Computed values

Compound & Space group & Method & Bulk modulus [GPa] \\
\hline
hexagonal Al1 Hf2 & P-62m & PET-MAD-S 1.6 (machine-learned potential) & 97 \\
rhombohedral O7 Sb2 Sc2 Sr1 & R32 & PBEsol & 41 \\
hexagonal Mo1 Rh6 W1 & P-6m2 & MACE-MPA-0 (machine-learned potential) & 315 \\
cubic Ba3 La1 & Fm-3m & HSE06 & 12 \\
monoclinic lithium hexafluorotantalate (LiTaF$_{6}$) & C2/m & PBEsol & 11 \\
orthorhombic Ga1 La1 Se1 Te1 & Pmc2$_{1}$ & PBEsol & 61 \\
LiRhPdZn & F-43m & PBEsol & 143 \\
hexagonal In1 Pd5 & P-62m & MACE-MPA-0 (machine-learned potential) & 142 \\
cubic O8 Si1 Sn6 & F-43m & PBEsol & 43 \\
tetragonal As1 Br1 Zn2 & P-4m2 & PET-OMAD-S (machine-learned potential) & 43 \\
tetragonal Ag1 Mg1 Pd2 & P4/mmm & PBEsol & 128 \\
hexagonal As1 In3 O4 & P6$_{3}$ & SevenNet-0 (machine-learned potential) & 15 \\